| Crystal | Space group | Case | Theory | Remark | Result |
|---|---|---|---|---|---|
| orthorhombic CsGeI2Br | Pmmm | - | PBEsol | - | maximum distance from Cs to its first-shell neighbors 4.819 Å |
| alpha′-Ag3In | Pm-3m | - | PET-OMAD-S (machine-learned potential) | - | lowest optical-branch frequency at the BZ center (negative for an imaginary mode) 89.87 cm^-1 |
| cubic SnAg | Pm-3m | - | PBE | doubtful | average electron speed at the Fermi level 11.86 10⁵ m/s |
| cubic TiVO3 | Pm-3m | at 4 GPa | r²SCAN | - | total magnetic moment per atom 0.6 μB per atom |
| monoclinic ordered Sn0.5Ge0.5Te | Pm | - | PET-OMat-S (machine-learned potential) | - | E_f -0.2 eV per atom |
| orthorhombic CdPdSi | Fmmm | - | PBEsol | - | volume per atom 17 Å^3/atom |
| cubic TaBiBa2S6 | Fm-3m | at 4 GPa | PBEsol | - | B0 86 GPa |
| TiWGe | P-62m | - | r²SCAN | - | cell parameter a 7.028 Å; c 3.306 Å; D_calc 10.72 g cm⁻³; average nearest-neighbor distance ⟨dNN⟩ 2.592 Å; shortest W–X distance (X in the first shell) 2.495 Å; maximum distance from W to its first-shell neighbors 2.612 Å |